amorphous Si0.72Ca0.28O1.72 by r²SCAN+rVV10 (remark: a learned potential made the glass; this method failed its lab check; its conductivities tend to be low) => vibrational thermal conductivity at 600 K in the Allen–Feldman model 0.969 W m⁻¹ K⁻¹
amorphous Hf0.59Si0.23Y0.18O1.91 by r²SCAN+rVV10 (remark: a learned potential made the glass; this method failed its lab check; its conductivities tend to be low) => vibrational thermal conductivity at 100 K in the Allen–Feldman model 0.365 W m⁻¹ K⁻¹, vibrational thermal conductivity at 150 K in the Allen–Feldman model 0.501 W m⁻¹ K⁻¹, vibrational thermal conductivity at 200 K in the Allen–Feldman model 0.601 W m⁻¹ K⁻¹, vibrational thermal conductivity at 250 K in the Allen–Feldman model 0.674 W m⁻¹ K⁻¹, vibrational thermal conductivity at 400 K in the Allen–Feldman model 0.794 W m⁻¹ K⁻¹, vibrational thermal conductivity at 500 K in the Allen–Feldman model 0.832 W m⁻¹ K⁻¹